Simulation summary

## InGaP2 (space group P3m1), (11-20) surface, 4.0 Å film
r²SCAN+D3(BJ) results
surface energy: 0.68 J/m2

## orthorhombic HfTiC (space group Cmmm), Zr(Ti) defect, 1-in-8 replacement
DFT-r2SCAN results
substitution energy: 0.40 eV

## ScCu2InO4 (space group P-3m1), (11-20) surface, 8.1 Å film
DFT (LDA) results
ionization potential: 4.64 eV

## B1 tantalum carbide, (001) slab, 11.1 Å thick
DFT-PBEsol results
surface energy: 1.82 J/m2
experimental value: TaC (phase not stated): mean surface energy 1.29 J/m² (1373 K)